With PBE0-D3(BJ)/SMD//B3LYP-D4 with no outer waters, we obtain for the aqueous conversion of [TiO(C5H7O2)2(H2O)] (distorted octahedral, singlet, ligand bound by 4 carbonyl O) to [TiO(C5H7O2)2] (square pyramidal, singlet, ligand bound by 4 carbonyl O) (balanced by liquid water; ligand, in any protonation state: acetylacetonate) (remark: not checked against measurements) a standard-state Gibbs free energy change (25 °C) of -7.9 kJ mol⁻¹. Calculations on HCOOH(ads) → CHOH(ads) + O(ads) on Rh(211) at a CO precoverage of 9.4 nm⁻² (lateral cell area: 1.07 nm²) with harmonic transition-state theory on RPBE//rev-vdW-DF2 (remark: the barrier may be too high, as the path starts above the reactants' lowest state) yield a common logarithm of the rate constant of the back reaction in s⁻¹ per site, at 300 °C and unit coverages of 2.5 and a common logarithm of the reaction probability per surface collision from the gas phase at 300 °C, layer blocking not included of -32.2. With r²SCAN, we obtain for Hf0.5Zr0.5O2 in the monoclinic P21/c structure with 1.56% O-site vacancies, uncompensated (epitaxial constraint: polar phase (111), biaxial strain -2%, orientation of lowest energy for this phase, 1 SQS, Hf16Zr16O63) (remark: not checked against measurements; the monoclinic phase is strongly distorted) an energy referenced to the polar Pca21 film of -1.4 meV per formula unit. With r²SCAN, we obtain for an O atom (bonded to 2 In and 2 Ga; 3.26 Å from the defect) at an O vacancy holding one H (charge -1; as H on metal; the missing O was bonded to 1 In and 3 Zn; nearest metals Zn at 2.0 Å, Zn at 2.2 Å, In at 2.2 Å, Zn at 2.4 Å and Zn at 3.2 Å) in amorphous 2:1:3 indium-gallium-zinc oxide (remark: not checked against measurements; a learned potential made the glass; it may ionize in a larger cell; metals trap two of the electrons, and in HSE06 such forms are almost never as stable as charge +1; without the cell's charged background, about 0.2 eV higher per unit of positive charge; with the core hole its sign may differ) an initial-state O 1s core-level binding energy shift relative to the O average in the defect-free film of 0.87 eV and an O 1s binding energy shift without final-state effects, relative to the same atom in the absence of the defect of 0.21 eV. Calculations on a Ga dopant on an Al site neighboring a La dopant on an Al site in sapphire (aluminium oxide) (charge +2, spin 1, about C1 symmetry, nucleus: Al with 6 O at 1.78 to 2.24 Å, 6.63 Å from the atom with the most spin) with r2SCAN on HSE06 geometries (remark: the isotropic part lacks core polarization) yield a ²⁷Al isotropic hyperfine coupling constant of -7.72 MHz and a ²⁷Al anisotropic hyperfine constant b (A∥ = a + 2b) of -0.24 MHz. Calculations on the aqueous cleavage of the Si-N bond of Si(OPO(OH)2)(OH)2-NHSiH3 (a cluster model of nitride in phosphoric acid) by HF2⁻ with NH4⁺ (3 further explicit waters, etchant at 1 mol/L, its parts already together, associative path) with r2SCAN-D4/SMD//B3LYP-D4 (remark: this method missed its lab check; ωB97M-V's Si-N barriers are far below those from measured etch rates) yield a ΔG‡ at 25 °C (maximum rise in G from the reactants or any prior minimum) of 18.1 kJ mol⁻¹ and a base-10 logarithm of the per-bond Eyring rate in s⁻¹ at 25 °C and a pre-associated etchant concentration of 1 mol L⁻¹ of 9.6. With r2SCAN+rVV10, we obtain for the reaction O-H* + O-SnMe(NMe2)2* → (O)2SnMe(NMe2)* + HNMe2 (later ligand exchange; following O-H* + SnMe(NMe2)3 → O-SnMe(NMe2)2* + HNMe2; the grafted Sn is bonded to one O of the surface) on amorphous SiO2 with 4.1 OH per nm² (1.45 nm² cell) (remark: one patch of a glass that a learned potential made) a ZPE correction to the forward activation energy of -0.07 eV and a ZPE change from reactants to separated products of 0.00 eV. Calculations on an Al dopant on a Si site neighboring a F dopant on a C site in 4H-carborundum [P63mc, No. 186] (4H polytype, charge +1, spin 1/2, on the hexagonal site of Si and the quasi-cubic site of C, about Cs symmetry, nucleus: Si with 4 C at 1.88 to 1.92 Å, 2.91 Å from the atom with the most spin, mean of 2 alike) with r2SCAN on HSE06 geometries (remark: this charge is never the stable one) yield an atomic spin population (Voronoi partitioning) of 0.010 electrons. With GGA-PBEsol, we obtain for the band of the symmetric Mo-Si stretch of SiH bonded to three Mo (one mode per cell) at the reacting site after the step SiH3(NiPr2) → SiH3* + NiPr2* on pristine Mo(110) (A_cell = 1.1 nm²) (remark: such values missed their lab check in r2SCAN+rVV10; the product may have lower forms) a band position (harmonic approximation) of 369 cm⁻¹. Calculations on a La dopant on a Hf site neighboring a P dopant on a Si site in zircon-type hafnium(IV) silicate (most stable geometry for each charge state) with HSE (remark: its two charges lie on unlike sites or axes; not checked against measurements) yield a transition level ε(0/2-) measured from the VBM of 5.96 eV, a shift per unit pressure of the (0/-2) defect level measured from the valence band edge, ET − EV of 23 meV/GPa and a pressure coefficient of the (0/-2) transition level relative to the conduction band, as depth below the CBM of 2 meV/GPa. Calculations on a Fe dopant on a N site in Nb4N3 [I4/mmm, No. 139] (lowest-energy inequivalent site) with r²SCAN yield a Bader charge on Fe of -1.53 e, an atomic magnetic moment of iron of 0 μ_B, an Ω_rel of 10.6 Å³ and a nearest Fe–Nb separation of 2.28 Å. With RPBE//r2SCAN+rVV10, we obtain for the removal of one surface atom as GeO(g) on Ge(110), with one H on each top Ge atom, after adsorbing 0.7 O per nm² (1.36 nm² cell) (remark: not checked against measurements; an upper bound) a removal energy of the most easily removed site found, with surface species providing any ligands of 2.33 eV. With PBE0-D4//rev-vdW-DF2, we obtain for solid Y(C10H10F7O2)3(bipy) (C10H10F7O2 has SMILES CC(C)(C)C(=O)C=C([O-])C(F)(F)C(F)(F)C(F)(F)F) (molecular crystal, SG P21/c, 4 f.u./primitive cell, hypothetical packing modeled on the Dy analog) (remark: the same calculation in rev-vdW-DF2 missed its lab check on differences between like compounds) a static sublimation energy without vibrational contributions of 159.2 kJ mol⁻¹, a molar enthalpy of sublimation at T = 298 K, taken as the electronic sublimation energy minus 2RT of 154.3 kJ mol⁻¹ and a D4 term of the sublimation energy excluding zero-point and thermal effects of 178.1 kJ mol⁻¹. With GGA-PBEsol, we obtain for substitutional Sc on the Ta site at the 1/2⟨111⟩ 71° mixed dislocation in Ta (elemental tantalum) [Im-3m, No. 229] (slip vector 1/2⟨111⟩ on (110), line sense along ⟨111⟩, one defect per 8.5 Å of dislocation length) a distance between Sc and its closest neighboring atom in the bulk of 2.89 Å and a Löwdin charge of Sc in the bulk of 0.31 e. Calculations on an O atom (bonded to 4 In; 3.19 Å from the defect) at an O vacancy (charge 0; the missing O was bonded to 2 In, 1 Ga and 1 Zn; nearest metals Ga at 1.4 Å, In at 2.0 Å, In at 2.2 Å, Zn at 2.6 Å and Ga at 3.2 Å) in amorphous 3:1:1 indium-gallium-zinc oxide with r²SCAN (remark: not checked against measurements; a learned potential made the glass; it may ionize in a larger cell; with the core hole its sign may differ) yield an initial-state O 1s core-level binding energy shift relative to the O average in the defect-free film of -0.32 eV and an O 1s binding energy shift without final-state effects, relative to the same atom in the absence of the defect of 0.01 eV. Calculations on NiAl(110) slab, initially bare, with S surface coverage of 13.0 atoms per square nanometre (A = 0.92 nm² per surface cell) with r2SCAN+rVV10 (remark: a rebuilt layer, which a real surface needn't reach; r2SCAN+rVV10's magnetism here may be an artefact) yield a ⟨d(Al–Ni)⟩ before modification (unbroken back bonds, lifted surface Al bound to 4 added S) of 2.483 Å and a mean d(Al–Ni) of intact back bonds after modification (lifted surface Al bearing 4 added S) of 2.965 Å. With HSE, we obtain for S on As's site next to a vacancy of Ga in CuAu-I ordered InGaAs2 [P-4m2] (an ordered alloy, in its lowest form at each charge) (remark: not checked against measurements) a lowest eigenvalue of the elastic dipole tensor in charge state 0 (positive for lattice expansion) of -6.4 eV, a second-largest principal component of the elastic dipole tensor for charge state 0 (positive if the defect expands the lattice) of -3.9 eV and a maximum eigenvalue of the elastic dipole tensor Pij for q = 0 (positive = expansive) of 2.1 eV. Calculations on Zn2SnO4 (P4122) with Zr on 3.12% of the Zn sites (7.7×10²⁰ cm⁻³) (periodic array of neutral dopants, site beside 6 O, at the undoped r2SCAN lattice, site symmetry 2, no spin-orbit coupling) with r²SCAN (remark: not checked against measurements; another form is close in energy, and other methods may prefer it) yield a height of the Fermi level above the conduction band bottom for rigid-band doping of the pure crystal to the same free-electron density of 1.380 eV and a Fermi-level DOS of the undoped crystal in the rigid-band approximation (RBA) at the same electron density n of 2.2e+21 per eV per cm³. Calculations on Co65W35 as a non-crystalline solid (quenched from the melt, started from a ferromagnetic spin configuration) with GGA-PBEsol (remark: not fully relaxed; a learned potential made the glass) yield a dens. of 14.2 g/cm^3. Calculations on the second transition state in the aqueous oxidation of the Si-H bond of SiH(SiH3)2-H (a cluster model of silicon) by H2O2 (6 further explicit waters, etchant at 1 mol/L, multistep oxidation; at this point: H-O forms, Si-H breaks, O-O breaks and H transfer) with ωB97M-V/SMD//B3LYP-D4 yield a Si-H Wiberg bond order (bond to the leaving group) of 0.69, a charge of the central Si in Knizia's intrinsic atomic orbital scheme of 0.48 e and a leaving H atom charge (IAO) of -0.12 e. Calculations on the transition state of the gas-phase ligand exchange MoHCp(CO)3 + AlCl3 → MoHCl(CO)3 + AlCpCl2 (singlet channel, step 1 out of 2) with ωB97X-D3(BJ) yield an imaginary-mode wavenumber (magnitude) of 109 cm⁻¹ and a Σq_Hirshfeld (atoms of reactant 1) of 0.26 e. With HSE, we obtain for a Li dopant on a Zr site in monoclinic zirconium oxide (charge -2, spin 1/2, about C1 symmetry, nucleus: Li with 5 O at 1.93 to 2.29 Å, part of the defect, 2.18 Å from the atom with the most spin) (remark: this charge is never the stable one) an isotropic hyperfine constant a(⁷Li) of -1.72 MHz, a ⁷Li dipolar hyperfine coupling T (A∥ = a_iso + 2T) of 2.20 MHz, a CQ(⁷Li) of -0.08 MHz and an atomic spin population (Voronoi partitioning) of -0.003 electrons. Calculations on a B dopant on a Ga site neighboring interstitial H in GaAs (gallium monoarsenide) (charge -1, C3v symmetry, local vibrational mode: the highest of 4, mainly a stretch of B-H) with PBEsol at r2SCAN's lattice yield a harmonic frequency calculated in the 64-atom host supercell with one k-point of 2325 cm⁻¹. Calculations on interstitial O in amorphous In-Ga-Zn-O with an In:Ga:Zn atomic ratio of 1:1:2 (where the defect of charge 0 is a peroxide species, each O coordinated to Ga and Zn, the first at 1.93 and 2.04 Å, the second at 1.89 and 1.97 Å, respectively) with HISS (remark: a learned potential made the glass; not checked against measurements, and a related check on crystals missed; a single hole may be bound too weakly; one site in one model) yield a transition level ε(-/2-) measured down from the CBM of 2.27 eV and a transition level ε(-/2-) measured from the VBM of 1.07 eV.